Computed values

With r2SCAN meta-GGA, we obtain for CdY (space group R-3m, #166) an average DOS within approximately ±0.4 eV of the Fermi level of 0.801 states/eV per atom. Calculations on Au2ScHgSi2 (space group P-6m2, #187) (+1.5% biaxial strain in the (0001) plane) with DFT-LDA (remark: doubtful) yield an energy relative to the unstrained structure of 4.290 meV per atom. With BEEF-vdW, we obtain for RaBe2P2 (space group I4/mmm) a volume of 19 Å^3/atom. Calculations on Cd2Mg2Se2TeS (space group P1, #1) with r2SCAN meta-GGA yield a formation energy per atom of -1.1 eV atom⁻¹. Calculations on ScYO3 (space group R3c, #161) with GGA-PBEsol (remark: without LO-TO splitting) yield a top zone-centre optical mode of 640 cm⁻¹. With GGA-PBEsol, we obtain for ordered Ga0.5Al0.5P (space group P2/m, #10) a K_0 of 78 GPa. With HSE06 hybrid DFT, we obtain for FeAu3 (space group I4/mmm) a calculated bandgap energy of 0.0 eV. Calculations on Ca3GeO5 (space group P-43m, #215) with r2SCAN meta-GGA yield a total (electronic + ionic) dielectric constant of 12. Calculations on BiAsSe (space group C2/m, #12) (at 1 GPa) with r²SCAN+D4 yield a volume of 27 Å^3/atom. Calculations on Sb3AlN3P (space group P3m1) (on the lattice of In3AlN3P) with r2SCAN meta-GGA yield an average nearest-neighbor distance of 2.176 angstrom and a mean first-shell distance at the Sb site of 2.311 angstrom. With WC, we obtain for RhLaLi2O4 (space group P2/m, #10) a harmonic mean of the directional hole effective masses of 3.558 m_0. Calculations on MoV6 (space group R-3, #148) with MACE-MPA-0 (machine-learned potential) yield a K_0 of 193 GPa. Calculations on CdTe (+2.25% shear strain between [110] and [001]) with GGA-PBEsol yield an energy relative to the unstrained structure of 1.070 meV per atom and a σ_shear of 0.444 GPa. Calculations on Cu5Fe4 (space group I4/mmm, #139) with r2SCAN meta-GGA yield a K_0 of 155 GPa. With optB88-vdW, we obtain for CuYAs (space group P63/mmc, #194) an average DOS within approximately ±0.2 eV of the Fermi level of 0.629 states/eV per atom. With r2SCAN meta-GGA, we obtain for LaAuAl5 (space group P4/mmm) an average DOS within approximately ±0.2 eV of the Fermi level of 0.273 states/eV per atom.